DFT results

Br4Cl2Cs2Ti (#139) by SevenNet-0 (machine-learned potential) => bulk modulus 9 GPa
PtAu2AgIn2 (R3m), at 1.5 GPa by r²SCAN+SOC => density of states within about 0.2 eV of the Fermi level 0.373 states/eV per atom
ZrTi4Ir (C2/m) by PBEsol => density of states within about 0.2 eV of the Fermi level 1.228 states/eV per atom
Au4Mg3Nb (#123), (001)-plane biaxial strain: -1% by HISS+SOC => calculated band gap 0.00 eV